Simulation summary

| crystal | space group | system | theory | remark | result |
|---|---|---|---|---|---|
| abstraction reaction Ni(TMEDA)Cl2 + OH -> Ni(CH3N(CH2)CH2CH2N(CH3)CH3)Cl2 + H2O (gas phase) | - | tmeda: tetramethylethylenediamine | ωB97X-D3(BJ) (ωB97X-V for some structures) | spin-contaminated | activation entropy at 298 K and 1 bar relative to the separated reactants on the doublet surface -169.3 J/(mol K); ZPE correction to the doublet barrier height measured from the isolated reactants -0.2 kJ mol⁻¹ |
| GeTe (germanium telluride) | R3m, no. 160 | polar rhombohedral structure, in compression along [2-1-10], other stresses relaxed | r2SCAN | - | lowest phonon frequency at 12% compressive strain (small-supercell wavevectors, translational modes excluded, negative if imaginary) 0.35 THz |
| amorphous La2O3 | - | reaction La-O + HCl → La-Cl + H-O of one molecule with one La-O bond, at one 2.46 Å bond picked as typical, with the attacked La bonded to 7 O, and the leaving O to 4 La at angles of 104°, 106° and 135° to the bond | r2SCAN+rVV10 | this method missed its lab check on reaction energies; a learned potential made the glass; other bonds change too; the search is unsure in glasses with a metal; the molecule falls apart with no barrier; the attacked bond doesn't fully break; includes a lasting rearrangement of the glass | reaction Gibbs energy at 25 °C and 1 bar partial pressure of each gas -0.88 eV; reaction Gibbs energy at 400 °C and 1 bar partial pressure of each gas -0.32 eV; reaction Gibbs energy at 900 °C and 1 bar partial pressure of each gas 0.39 eV |
| amorphous In-Ga-Zn oxide (In:Ga:Zn = 1:3:2) | - | Ga atom (bonded to 4 O; 3.25 Å from the defect) (the 3rd highest in coupling of 3 such) at interstitial H (charge -1; as a hydroxyl; nearest metals Ga at 2.4 Å, Zn at 2.4 Å, In at 2.7 Å, Ga at 3.0 Å and Ga at 3.0 Å) | r2SCAN | such values missed their lab check; a learned potential made the glass; metals trap two of the electrons, and in HSE06 such forms are almost never as stable as charge +1; the sign means little, as η is near 1 | ⁷¹Ga quadrupolar coupling constant C_Q -18.6 MHz; quadrupole asymmetry parameter η 0.95 |
| zincblende gallium arsenide | - | Bi substitutional on Ga, energetically preferred configuration in each charge state | HSE06 | - | principal value of the isotropic elastic dipole tensor, P, for q = 0 (positive = expansive) 10.6 eV |
| rhombohedral yttrium oxyfluoride | R-3m, no. 166 | Pd substitutional on Y | r2SCAN | - | nearest-neighbour Pd–O distance, charge state -2 2.10 Å; Δr(Pd) from the lattice site, q = -2 0.99 Å; nearest-neighbour Pd–O distance, charge state -3 2.05 Å; Δr(Pd) from the lattice site, q = -3 1.11 Å |
| wurtzite gallium nitride | - | Be substitutional on Ga, charge -1, C3v symmetry, local vibrational mode: the 2nd highest of 2, in a phonon gap | PBEsol at r2SCAN's lattice | its lab check passed, but had no case like this | harmonic frequency 455 cm-1 |
| decomposition step of surface-bound cyclic C(CHCH)CHCHCHCH to cyclic C(CHC)CHCHCHCH plus adsorbed H on Al/Ru-terminated RuAl(110) | - | - | rev-vdW-DF2 | - | stretched C-H bond length in the TS geometry (bond breaking) 1.44 Å; magnitude of the TS imaginary frequency with the slab atoms held fixed 725 cm-1; net Bader charge on the adsorbate in the activated complex -1.33 e; ΔZPE‡ (forward) -0.15 eV |